[RPBE on r2SCAN+rVV10 geometries] ferroelectric Pca2_1 Hf0.5Zr0.5O2(001) film sandwiched between Mo(110) electrodes under short-circuit conditions, 8 cation planes thick, ordered alloy, at +1% biaxial strain, bcc Mo strained to fit the film, abrupt single-domain model, polarization counted from cubic fluorite (remark: the same calculation in r2SCAN+rVV10 missed its lab check; includes any change in the interface's bonding): ferroelectric modulation of the electron barrier height (polarisation away from minus towards the electrode) = 0.35 eV